{"formula": "TaTi3C2N2", "sg": "I4/mmm, No. 139", "xc": "rev-vdW-DF2", "formation energy per atom [eV per atom]": -1.39}
{"formula": "Bi2Pt", "sg": "Fm-3m, No. 225", "xc": "DFT-PBEsol", "DOS near EF (about ±0.2 eV) [states/eV per atom]": 0.357, "Hill-averaged shear modulus GH [GPa]": 28.37, "Young's modulus (Voigt–Reuss–Hill average) [GPa]": 77.58, "stiffness matrix element C11 [GPa]": 158.9, "stiffness matrix element C12 [GPa]": 66.86, "stiffness matrix element C44 [GPa]": 20.30}
{"formula": "A15 vanadium-gallium", "case": "under biaxial strain of -3% in the (001) plane", "xc": "DFT-PBEsol", "frequency of the lowest Γ-point optical mode (negative values denote imaginary frequencies) [cm-1]": 77.70}
{"formula": "FeCu3", "sg": "P4/mmm", "xc": "TM", "DOS near EF (about ±0.4 eV) [states/eV per atom]": 0.788, "maximum site-projected spin moment [Bohr magnetons]": 2.758}